{"compound": "molybdenum (Mo)", "space_group": "Im3̄m", "system": "Hf dissolved", "method": "PBEsol on r2SCAN geometries", "remark": "the same calculation in r2SCAN missed its lab check on differences between solutes", "equilibrium vacancy-mechanism diffusion activation energy Q, measured from its lowest-energy site [eV]": 4.22}